Crystal  Space group  System  Method  Remark  Result
EI fragmentation Ti(SH)2 + e⁻ → [SH]⁺ + Ti(SH) + 2e⁻ (gas phase)  -  -  PBE0-D3(BJ)//ωB97X-D3(BJ)  not checked against measurements  thermochemical threshold energy at 0 K 14.04 eV
polar o-phase (Pca21) Hf0.5Zr0.5O2 (100) film with 6 layers of metal ions and vacuum on both sides  -  polar axis c, Hf and Zr in alternate planes, 1×2 cell, bare, doped with 2 Gd for Hf and 1 O vacancy per 51 Å² cell, dopants in the second cation layer at the face with the lower vacuum level before doping  LDA on r²SCAN+rVV10 geometries  the same calculation in r2SCAN+rVV10 missed its lab check; the doped film is only metastable; the doped film is only metastable with the dopants in the middle  segregation energy from the film's middle (negative if favorable) -0.105 eV per Gd
interstitial O in non-crystalline In-Zn oxide of metal ratio In:Zn = 5:1  -  site where the 0 charge state forms a peroxide anion, one O coordinated to three In at 2.19, 2.20 and 2.64 Å, the other to two In at 2.13 and 2.29 Å  r2SCAN  a learned potential made the glass; not checked against measurements, and a related check on crystals missed; a single hole may be bound too weakly; one site in one model  transition level below conduction band (-1/-2) 0.12 eV; transition level above valence band (-1/-2) 0.82 eV
a Ge dangling bond (backed by three Ge) with added F near the interface of SiO2 on Ge(001)  -  0.7 Å into the Ge from interface 1  r2SCAN  one site in one model; the site was built around H, so may be tight; a lower structure may be missing; not checked against measurements  binding energy (positive if bound) relative to interstitial F 7.1 Å into the Ge (Fermi level at the VBM of Ge) 1.73 eV; binding energy (positive if bound) relative to interstitial F 7.1 Å into the Ge (Fermi level at mid-gap of Ge) 1.47 eV; binding energy (positive if bound) relative to interstitial F 7.1 Å into the Ge (Fermi level at the CBM of Ge) 1.20 eV
a-Al2O3 slab with 7.2 surface OH per nm²  -  reaction Mo(cht)(CO)3 → Mo(cht)(CO)2* + CO (Mo(cht)(CO)3 = tricarbonyl(cycloheptatriene)molybdenum), surface cell area 1.11 nm²  ωB97M-V//r²SCAN+rVV10  r2SCAN+rVV10 missed its lab check on barriers; one patch of a glass that a learned potential made; the slab has a lower form  activation barrier (from the adsorbed state) 1.35 eV; transition-state energy (relative to the separated reactants) 0.18 eV
the reaction C2H5* → CH3* + CH2* on Si-terminated TiSi(210) (axes b < c < a)  -  -  rev-vdW-DF2  this method missed its lab check  activation barrier from the adsorbed reactant 1.43 eV
SrNi2Al9  P6/mmm  after r2SCAN structural relaxation  r²SCAN with spin–orbit coupling  -  mean Fermi velocity 6.84 ×10⁵ m/s
V_O defect in the interface region of a-Y2O3 on a-SiO2  -  0.7 Å into the amorphous Y2O3 from interface 1, total charge +1, reaction: H in the O vacancy → the vacancy + H on a nearby anion  r²SCAN + harmonic transition-state theory  one path at one site in one model; only H's modes are counted; no tunnelling; not checked against measurements  kinetic isotope effect on the forward rate, hydrogen over deuterium (at 125 °C) 1.9; kinetic isotope effect on the forward rate, hydrogen over deuterium (at 400 °C) 1.6
AlAs  -  point defect O_i  HSE06  a lower state may be missing; this method missed its lab check  transition level above valence band (0/-2) 1.10 eV; transition level below conduction band (0/-2) 0.99 eV
Bi segregant at the Al-terminated Cu(111)/α-Al2O3(0001) coincidence interface  -  on the most open Cu position, 1 solute per 0.72 nm², 13:4 surface-cell ratio, 13.9° in-plane rotation, Al2O3 under -4.2% and -4.2% strain  r2SCAN  not checked against measurements; an idealized interface, with no sites tried inside the Al2O3; the cell's two interfaces act on each other across the thin layer  segregation energy from a substitutional site in bulk Cu (negative if bound) -1.48 eV
bare GaN(10-10) surface  -  neutral Sn atom on Ga's site, 1.32 nm² supercell  RPBE//r²SCAN+rVV10  r2SCAN+rVV10 missed its lab check; the reference has a trapped carrier, so it depends on that one's depth  segregation energy from the sixth atomic layer to the top atomic layer (negative if favourable) -1.71 eV; segregation energy from the sixth atomic layer to the second atomic layer (negative if favourable) -0.77 eV; segregation energy from the sixth atomic layer to the third atomic layer (negative if favourable) -0.30 eV; segregation energy from the sixth atomic layer to the fourth atomic layer (negative if favourable) -0.26 eV
Mo (110), bare  -  reaction [C4H9S]* + Ru(EtCp)2 → EtCp* + [C4H9S]Ru(EtCp) (Ru(EtCp)2 = bis(ethylcyclopentadienyl)ruthenium) at a full inhibitor layer of butanethiol (bound by BuSH → C4H9S* + ½ H2; 5.9 per nm²), less one molecule per cell,, surface cell area 1.54 nm²  optB88-vdW//r²SCAN+rVV10  not checked against measurements; a structure isn't fully relaxed; from a constrained structure, not a true saddle  transition-state energy (relative to the separated reactants) 4.45 eV; activation barrier (from the adsorbed state) 5.32 eV